CrNiP₂ (#26) / DFT-r2SCAN / average net Bader charge per Cr atom 0.92 e / average net Bader charge per Ni atom 0.22 e / average net Bader charge per P atom -0.57 e
Zr2AgC (Cmcm) / DFT-r2SCAN / average net Bader charge per Zr atom 1.60 e / average net Bader charge per Ag atom -1.00 e / average net Bader charge per C atom -2.20 e
Y₂MgGe₂ (#127) / DFT-r2SCAN / average net Bader charge per Y atom 1.53 e / average net Bader charge per Mg atom 0.94 e / average net Bader charge per Ge atom -2.00 e
MgZrAl (#189) / DFT-r2SCAN / average net Bader charge per Mg atom 1.47 e / average net Bader charge per Zr atom 0.59 e / average net Bader charge per Al atom -2.06 e
Rh₂PtBi₄ (#43) / DFT-r2SCAN / average net Bader charge per Rh atom -0.49 e / average net Bader charge per Pt atom -0.77 e / average net Bader charge per Bi atom 0.44 e
LiPd₄HgP (#123) / DFT-r2SCAN / average net Bader charge per Li atom 0.87 e / average net Bader charge per Pd atom -0.17 e / average net Bader charge per Hg atom -0.25 e / average net Bader charge per P atom 0.05 e
HfCuGe₂ (#129) / DFT-r2SCAN / average net Bader charge per Hf atom 1.57 e / average net Bader charge per Cu atom -0.17 e / average net Bader charge per Ge atom -0.70 e
Ba2Pt7Ga12 (P-6) / DFT-r2SCAN / average net Bader charge per Ba atom 1.26 e / average net Bader charge per Pt atom -1.28 e / average net Bader charge per Ga atom 0.53 e
C12H17NO3S (P-1) / r²SCAN+rVV10 / average net Bader charge per C atom 0.14 e / average net Bader charge per H atom 0.06 e / average net Bader charge per O atom -1.33 e / average net Bader charge per N atom -1.28 e / average net Bader charge per S atom 2.62 e
C₈H₁₆Ag₂N₈Pt (#2) / r²SCAN+rVV10 / average net Bader charge per Ag atom 0.48 e / average net Bader charge per Pt atom 0.67 e / average net Bader charge per C atom 0.55 e / average net Bader charge per N atom -1.27 e / average net Bader charge per H atom 0.26 e
LiFeP (P4/nmm) / DFT-r2SCAN / average net Bader charge per Li atom 0.88 e / average net Bader charge per Fe atom 0.41 e / average net Bader charge per P atom -1.29 e
C12H11CdCl2N5O3 (P-1) / r²SCAN+rVV10 / average net Bader charge per Cd atom 1.23 e / average net Bader charge per C atom 0.39 e / average net Bader charge per O atom -0.74 e / average net Bader charge per N atom -0.79 e / average net Bader charge per H atom 0.14 e / average net Bader charge per Cl atom -0.67 e
Y₂Pd₄In₃ (#64) / DFT-r2SCAN / average net Bader charge per Y atom 1.73 e / average net Bader charge per Pd atom -1.00 e / average net Bader charge per In atom 0.18 e
CaMg₂Cu₂Ge₂ (#166) / DFT-r2SCAN / average net Bader charge per Ca atom 1.42 e / average net Bader charge per Mg atom 1.54 e / average net Bader charge per Cu atom -0.59 e / average net Bader charge per Ge atom -1.66 e
Sr₂Au₅Sb₃ (#72) / r²SCAN+rVV10 / average net Bader charge per Sr atom 1.47 e / average net Bader charge per Au atom -0.67 e / average net Bader charge per Sb atom 0.13 e
Ba2Cu3Si5 (Ibam) / DFT-r2SCAN / average net Bader charge per Ba atom 1.20 e / average net Bader charge per Cu atom -0.27 e / average net Bader charge per Si atom -0.32 e
La₂Mg₃Ag₄ (#64) / DFT-r2SCAN / average net Bader charge per La atom 1.33 e / average net Bader charge per Mg atom 1.35 e / average net Bader charge per Ag atom -1.68 e
Y5SnBi4 (I4/m) / r²SCAN+rVV10 / average net Bader charge per Y atom 1.68 e / average net Bader charge per Sn atom -1.81 e / average net Bader charge per Bi atom -1.65 e
La2Mn2O7 (Fd-3m) / r²SCAN+U / average net Bader charge per La atom 2.14 e / average net Bader charge per Mn atom 2.02 e / average net Bader charge per O atom -1.19 e
Ag₂SnAsTe₄ (#10) / r²SCAN+rVV10 / average net Bader charge per Ag atom 0.19 e / average net Bader charge per Sn atom 0.75 e / average net Bader charge per As atom 0.18 e / average net Bader charge per Te atom -0.33 e
KLi2Bi3S6 (C2/m) / DFT-r2SCAN / average net Bader charge per K atom 0.79 e / average net Bader charge per Li atom 0.91 e / average net Bader charge per Bi atom 1.35 e / average net Bader charge per S atom -1.11 e
LaIrAl (#57) / DFT-r2SCAN / average net Bader charge per La atom 1.38 e / average net Bader charge per Ir atom -2.89 e / average net Bader charge per Al atom 1.50 e
Cu2Au4Al (I4/mmm) / DFT-r2SCAN / average net Bader charge per Cu atom 0.33 e / average net Bader charge per Au atom -0.65 e / average net Bader charge per Al atom 1.95 e
strontium titanate (#11) / DFT-r2SCAN / average net Bader charge per Sr atom 1.65 e / average net Bader charge per Ti atom 2.25 e / average net Bader charge per O atom -1.30 e
TiCuGa2 (P4/mmm) / DFT-r2SCAN / average net Bader charge per Ti atom 1.25 e / average net Bader charge per Cu atom -0.46 e / average net Bader charge per Ga atom -0.40 e
Mn4GeSe8 (R-3m) / DFT-r2SCAN / average net Bader charge per Mn atom 1.17 e / average net Bader charge per Ge atom 0.84 e / average net Bader charge per Se atom -0.69 e
BaAsS₂ (#5) / r²SCAN+rVV10 / average net Bader charge per Ba atom 1.52 e / average net Bader charge per As atom 0.43 e / average net Bader charge per S atom -0.97 e
MgAu₂Zn₂Ga₂ (#12) / DFT-r2SCAN / average net Bader charge per Mg atom 1.63 e / average net Bader charge per Au atom -1.39 e / average net Bader charge per Zn atom 0.39 e / average net Bader charge per Ga atom 0.18 e
NiCu₄Zn₁₅ (#123) / DFT-r2SCAN / average net Bader charge per Ni atom -0.29 e / average net Bader charge per Cu atom -0.19 e / average net Bader charge per Zn atom 0.07 e
Ti₅VGa₆ (#71) / DFT-r2SCAN / average net Bader charge per Ti atom 0.98 e / average net Bader charge per V atom 0.53 e / average net Bader charge per Ga atom -0.90 e
CaAgAu2 (Cmcm) / DFT-r2SCAN / average net Bader charge per Ca atom 1.42 e / average net Bader charge per Ag atom -0.01 e / average net Bader charge per Au atom -0.70 e
scandium niobate (#30) / DFT-r2SCAN / average net Bader charge per Sc atom 2.15 e / average net Bader charge per Nb atom 2.87 e / average net Bader charge per O atom -1.26 e